Computed values

PBEsol on r²SCAN+rVV10 geometries gives Ge substituting for Zr at the 180° domain wall on (010) in ferroelectric orthorhombic (Pca2_1) ZrO₂ (with the tetragonal pattern kept and the polar layers in register, charge 0, defect at (0, 0, 0) of the non-polar parent's cell, one defect per 54 Å² of wall, wall moving with oxygen staying in its cation tetrahedron) (remark: not checked against measurements; the wall slides freely from some places) an energy barrier for the domain wall to step through the defect in the easier direction of 0.023 eV, an activation energy for the domain wall to step through the defect (harder direction) of 0.234 eV, an overall energy barrier for the domain wall to pass the defect, easier direction of 0.705 eV and an Ea for domain-wall motion past the defect (overall, hard direction) of 0.705 eV. r²SCAN gives a Ga atom (bonded to 4 O; 3.85 Å from the defect) at an O vacancy holding one H (charge -1; as H on metal; the missing O was bonded to 2 In, 1 Ga and 1 Zn; nearest metals In at 2.0 Å, Zn at 2.0 Å, Ga at 2.5 Å, In at 2.6 Å and Zn at 3.1 Å) in amorphous InGaZnO_x (In/Ga/Zn molar ratio 1/3/6) (remark: such values missed their lab check; a learned potential made the glass; the structure isn't a minimum in HSE06; metals trap two of the electrons, and in HSE06 such forms are almost never as stable as charge +1; includes a lasting rearrangement of the glass) a ⁷¹Ga quadrupole coupling constant (C_Q) of 17.3 MHz and a η (EFG) of 0.14. r²SCAN+rVV10 gives a freestanding anatase (I41/amd) TiO₂ (101) slab with 4 cation layers (in-plane lattice relaxed, with areas as cut, bare) (remark: not checked against measurements) a cation layer 1 effective coordination number (layers numbered from the surface, mean of top and bottom) of 5.1 and a cation layer 2 effective coordination number (layers numbered from the surface, mean of top and bottom) of 5.9. r²SCAN with HSE06 band edges gives the Taᵢ defect in tetragonal lead(II) titanate in P4mm (remark: a lower state may be missing; spin-orbit coupling matters here, and is left out; less sure for a partly filled d or f shell; an unsure finite-size correction; the host's gap is unsure; the guest may have taken a host atom's site) a (5+/4+) thermodynamic transition level above the valence band edge of 1.91 eV and a (5+/4+) thermodynamic transition level below the conduction band edge of 1.15 eV. ωB97M(2)//PBE0-D3(BJ) gives the gas-phase reaction Ga(OH) → Ga + OH (remark: not checked against measurements) a BDE at 298 K of 460.8 kJ mol⁻¹. optB86b-vdW gives a bilayer of WSSe (Se-W-S from the bottom) on MoSSe (S-Mo-Se from the bottom) in AbA CbC stacking (sites lettered from the bottom, anions in capitals, strained to a common lattice) (remark: not checked against measurements; sensitive to the choice of valence shells) an E − E(AbA BaB) of 28.20 meV per unit cell and a spacing of the atomic planes bounding the van der Waals gap of 3.365 Å. optB88-vdW//r²SCAN+rVV10 predicts that the reaction MoCl5 → MoCl4* + Cl* at a full inhibitor layer of 3-hexyne (bound by hexyne → C6H9* + ½ H2; 3.0 per nm²) on bare Pt(111) (1.67 nm² cell) (remark: not checked against measurements; a surface atom is drawn up, over an unknown barrier; an unconfirmed saddle; the adsorbed precursor is ionized, so this holds only at about one per cell) has a ΔE‡ (from the adsorbed state) of 2.17 eV. BEEF-vdW on rev-vdW-DF2 geometries predicts that an ordered monolayer of the amine C4H11N (R-NH2 → RNH2*, R = butyl) on bare Ru(0001) (4.54 molecules per nm², 2 per cell) (remark: not checked against measurements) has a ΔE_rxn per molecule (vs uncoated surface + gas, negative if favourable) of -0.89 eV and a substrate workfunction (WF) before SAM deposition of 5.23 eV. HSE06 gives P on Si's site with added H near the interface of HfO2/SiO2 on Si0.75Ge0.25(001) strained to Si (3.1 Å into the Si0.75Ge0.25 from interface 1, the upper (001) face of Si0.75Ge0.25 against SiO2) (remark: one site in one model; one charge is only metastable; the passivant doesn't stay bonded at the defect; this method missed its lab check) a trap energy ET − EV for the +2/0 transition, with respect to the Si₀.₇₅Ge₀.₂₅ valence band of -0.15 eV. HSE06 on r²SCAN geometries gives an O atom (bonded to 4 Zn; 3.56 Å from the defect) at an O vacancy (charge 0; the missing O was bonded to 2 In and 2 Zn; nearest metals Zn at 1.7 Å, In at 1.8 Å, In at 2.1 Å, Zn at 2.9 Å and Zn at 3.5 Å) in amorphous In-Zn oxide (In:Zn = 1:2) (remark: such values missed their lab check; a learned potential made the glass; it may ionize in a larger cell) a NQCC C_Q for ¹⁷O of -0.78 MHz. PBEsol ΔSCF on HSE06 geometries predicts that a Si atom (bonded to 4 O at 1.59 to 1.63 Å; 3.3 Å from the defect's centre; 1.4 Å into the amorphous SiO2 from the interface) at Ti on Hf's site (charge -1; spin moment 1 μB; at the interface) in a stack of amorphous HfO₂ film on amorphous SiO₂ (remark: atoms' shifts narrowly missed their lab check; one small model of the interface; the mean of any spin-split line; includes a wider rearrangement of the stack; the frozen core made Si's shifts 12% too large in test molecules) has a ΔEB(Si 2p) referenced to the average line position inside the a-SiO₂ layer without the defect of -0.43 eV. RPBE//r²SCAN+rVV10 predicts that the reaction acetone → C3H5O* + H* (by C-H scission, on the surface's metal atoms) on TiN(100) (clean surface) (1.16 nm² cell) (remark: not checked against measurements) has a reaction energy before product desorption, relative to the separated reactants of 0.21 eV. PBE0-D3(BJ)/SMD//B3LYP-D4 predicts that the aqueous cleavage of the Si-O bond of Si(NH2)3-OSiH3 (a cluster model of silicon oxynitride) by H3PO4 (3 further explicit waters, etchant at 1 mol/L, an alternative to the lowest path found, associative path) (remark: this method missed its lab check) has a Δ‡G at 25 °C (greatest increase from the reactants or any preceding local minimum) of 113.5 kJ mol⁻¹. LAK ΔSCF on r²SCAN geometries gives the metal atom (of those within 4 Å) whose 1s level changes most at interstitial H (charge +1) in amorphous InGaZnO_x (In/Ga/Zn molar ratio 3/1/2) (remark: not checked against measurements; a learned potential made the glass; without the cell's charged background, about 0.2 eV higher per unit of positive charge; some sites include a lasting rearrangement of the glass) a mean Zn 2p core-level binding-energy shift over 6 Zn sites (relative to the Zn mean in the defect-free film) of 0.18 eV, a min. ΔBE(Zn 2p) (6 Zn sites, vs. mean Zn BE of the defect-free film) of -0.53 eV and a Zn 2p BE shift vs. the defect-free film's Zn mean (highest of 6 sites occupied by Zn) of 0.53 eV. rev-vdW-DF2 predicts that the reaction Ru(cyclo[C(CHCH3)CHCHCHCH])(EtCp)* → Ru(EtCp)* + cyclo[C(CHCH3)CHCHCHCH]* on Ru/Si-terminated CsCl-type RuSi(110) has a TS Ru···C distance (bond cleavage) of 2.90 Å, a TS imaginary mode frequency with a frozen slab (absolute value) of 48 cm⁻¹, a net Bader charge of the adsorbate at the transition state of -0.46 e and a ZPE correction to Ea,fwd of 0.01 eV. transition-state theory on r²SCAN+rVV10 predicts that one CO2 molecule in hydrogenated amorphous silicon carbon nitride (SiCN:H) with 39 at.% H (model composition Si₃₆N₂₂C₂₈H₅₄) (at one cell's bottleneck, in a ring of 13 Si, 10 C and 3 N atoms, centred 1.98 Å from the nearest atom of the undisturbed glass, closest contact O to H 2.27 Å) (remark: not checked against measurements; the glass is a bond-switching model; may hold only below about 10^4 Pa; for the intact gas, which may also react with the glass; uncertain by an order of magnitude or more; a real film may be far more permeable) has a log10 of that cell's dilute-gas permeability in mol/(m s Pa) at 25 °C of -19.1. rev-vdW-DF2//r²SCAN+rVV10 gives the reaction H2O(g) → OH* + H* (dissociative adsorption; OH goes to the In atom and H to the P atom) at two top atoms that surface each other across a trough (bare In and bare P) on InP(110) (clean surface) (1.47 nm² cell) (remark: r2SCAN+rVV10 missed its lab check on barriers) a transition-state energy above the adsorbed reactants of 0.80 eV, a transition-state energy relative to the separated reactants of -0.05 eV and an Ea,rev of 0.13 eV. r²SCAN+rVV10 gives a free-standing (110) film of 8 cation layers cut from monoclinic (P21/c) Hf0.5Zr0.5O2 (Hf and Zr in alternate planes, at -1.5% biaxial strain, bare) (remark: not checked against measurements; the k-mesh can miss a band edge) a surface ionization potential on the side where the vacuum level lies higher of 5.91 eV, an IP (surface with the lower vacuum level) of 5.86 eV, an electron affinity of the surface with the higher vacuum level of 1.84 eV, an E_vac − E_CBM on the side where the vacuum level is lower of 1.79 eV and a theoretical electronic band gap (counting any surface states) of 4.07 eV. PBEsol + Boltzmann transport with electron-phonon scattering gives Heusler InAg₂Sc (remark: the same calculation in r2SCAN missed its lab check) a phonon-limited electrical resistivity at 295 K of 19.4 μΩ·cm and a λ_mfp at 295 K, from ρλ/ρe-ph of 7.57 nm. PBEsol on HSE06 geometries gives interstitial H (charge -1; 0.5 Å into the Si0.75Ge0.25 from the interface; nearest its centre are H at 0.0 Å, Si at 1.5 Å and H at 2.3 Å) in a stack of SiO₂/Si₀.₇₅Ge₀.₂₅(001) strained to Si (remark: atoms' shifts narrowly missed their lab check; one small model of the interface; the alloy is an ordered stand-in) a defect-induced initial-state Si 2p CLS of a single atom at 1.5 Å from the centre of the defect of -0.65 eV, a defect-induced initial-state O 1s CLS of a single atom at 2.5 Å from the centre of the defect of -0.33 eV, a defect-induced Si 2p XPS binding energy shift in the initial-state approximation, averaged over the 2 atoms forming the lower-valued of 2 sets located 2.8 Å from the center of the defect of -0.45 eV, a defect-induced Si 2p XPS binding energy shift in the initial-state approximation, averaged over the 2 atoms forming the higher-valued of 2 sets located 2.8 Å from the center of the defect of -0.29 eV, a defect-induced initial-state O 1s CLS of a single atom at 2.8 Å from the centre of the defect of -0.36 eV and a defect-induced initial-state Si 2p CLS of a single atom at 2.9 Å from the centre of the defect of -0.45 eV. r²SCAN+rVV10 predicts that reconstructed, F-bearing fluorinated monoclinic ZrO₂(-111) after substitution of F for O (0.8 O sites per nm², 2 F per site) (1.33 nm² cell) (remark: a rebuilt layer, which a real surface needn't reach) has a broken back-bond count per simulation cell of 1. r²SCAN gives the Si-rich antiphase boundary on (0 0 1) with displacement vector 1/3[0 0 -1] in C11b WSi2 (remark: not checked against measurements) an anti-phase boundary energy with μ_Si set to that of elemental silicon of 2.704 J/m^2. harmonic transition-state theory on r²SCAN+rVV10//rev-vdW-DF2 predicts that the reaction RhCp(CO)2* → RhCp(CO)* + CO* on Rh(111) precovered with 5.1 O per nm² (1.57 nm² cell) (remark: the same calculation in rev-vdW-DF2 missed its lab check on clean surfaces' barriers; the saddle has no imaginary mode on a rigid slab; the slab's lower magnetic state isn't used; may be too fast, as any rise to the separated fragments isn't counted) has a log10 of the forward rate constant in s⁻¹ at 200 °C of 12.2, a log10 of the forward rate constant in s⁻¹ at 300 °C of 12.3, a log10 of the forward rate constant in s⁻¹ at 400 °C of 12.3 and a log10 of the reactive sticking probability at 300 °C, assuming no blocking by the layer of 0.0. r²SCAN+rVV10 predicts that an isolated MgO(100) slab of 8 cation planes built from the B1 (Fm-3m) phase (2×2 cell, with 4 H2O taken up on each face per 35 Å² cell) (remark: not checked against measurements) has a cation layer 1 effective coordination number (layers numbered from the surface, mean of top and bottom) of 5.8, a cation layer 2 effective coordination number (layers numbered from the surface, mean of top and bottom) of 5.9, a cation layer 3 effective coordination number (layers numbered from the surface, mean of top and bottom) of 6.0 and a cation layer 4 effective coordination number (layers numbered from the surface, mean of top and bottom) of 6.0. HSE06 (partly with r²SCAN force constants) + T-matrix and Boltzmann transport predicts that the Li_{Si} defect in diamond cubic elemental silicon in Fd-3m (charge -1, 2 unpaired electrons, no free-carrier scattering, 1e20 defects/cm³) (remark: the same calculation in r2SCAN missed its lab check on dopants that give free carriers; leaves out scattering by the defect's spin or reorientation; rough, as its electronic state depends on the k-points; rough, as an atom is too loosely held to be harmonic) has a kL (T = 200 K) of 47.0 W m-1 K-1, a kL (T = 400 K) of 35.3 W m-1 K-1 and a kL (T = 600 K) of 28.1 W m-1 K-1. binary-encounter-Bethe (BEB) theory on Hartree-Fock orbitals with an ωB97M-V threshold gives gaseous Ir(allyl)(CO)2 (name: (allyl)dicarbonyliridium) (remark: not checked against measurements; Hartree-Fock's electronic state may differ from DFT's) a total electron impact ionisation cross-section at 70 eV of 18.1 Å², a total electron impact ionisation cross-section at 100 eV of 18.0 Å², a total electron impact ionisation cross-section at 200 eV of 14.8 Å², a total electron impact ionisation cross-section at 500 eV of 8.92 Å² and a total electron impact ionisation cross-section at 1000 eV of 5.47 Å². ωB97M(2)//PBE0-D3(BJ) gives the gas-phase reaction Zn(NiPr2)2 → ZnH(NiPr2) + iPrN=CMe2 (remark: not checked against measurements) a heat of reaction at 298 K (ΔH, negative if exothermic) of 92.4 kJ mol⁻¹. r²SCAN-D4//ωB97X-D3(BJ) predicts that the gas-phase EI fragmentation NbF₄ + e⁻ → [NbF₃]⁺ + F + 2e⁻ (remark: not checked against measurements) has a thermodynamic threshold (T = 0 K) of 14.01 eV. B2GP-PLYP-D3(BJ)//ωB97X-D3(BJ) gives gaseous C2F⁺ (triplet, cation of: fluoroethynyl radical) (remark: the singlet is spin-contaminated, so the true gap is probably about twice this) a singlet–triplet electronic energy gap (ES − ET) of 0.31 eV. r²SCAN predicts that the (10-11)[1-210] symmetric tilt grain boundary in AlB2-type TiB2 (remark: not checked against measurements) has an excess energy of the grain boundary per unit area of 2.985 J/m^2 and a grain boundary expansion (excess volume per unit area) of 0.22 Å. ωB97X-D3(BJ) predicts that gaseous ZrFCl3 (name: trichlorofluorozirconium) has an energy of zero-point vibrations of 0.160 eV, an ω_min (harmonic) of 100 cm⁻¹ and a largest harmonic wavenumber of 692 cm⁻¹. PBE0-D3(BJ)//ωB97M-V predicts that the gas-phase reaction TiH4 + H2S → TiH3(SH) + H2 (remark: not checked against measurements; the reactants first form a complex; a lower saddle may have been missed; the barrier from the reactants' complex may be much higher) has a one-step barrier height in enthalpy at 298 K with respect to the free reactants of -45.8 kJ mol⁻¹.